DFT results

PET-OMAD-S (machine-learned potential) gives ordered Hg<sub>0.6</sub>Zn<sub>0.4</sub>Se<sub>0.4</sub>Te<sub>0.6</sub> (R3m) (uniaxially strained by +1.2% along [11-20]) a V/N of 29.7 Å³/atom. mBJ gives GaBNP (P-6m2) a calculated electronic band gap of 1.38 eV. PBEsol predicts that MgCdZnO<sub>3</sub> (P3m1) (ε<sub>biax</sub> = +0.5% in the (0001) plane) (remark: without LO-TO splitting) has a highest-frequency Γ mode without LO–TO splitting of 603 cm^-1. PBEsol gives AlN (Fm-3m) (-2% biaxial strain in the (001) plane) a strain-induced change in total energy of 11.50 meV atom⁻¹ and a mean in-plane stress (negative in compression) of -11.72 GPa.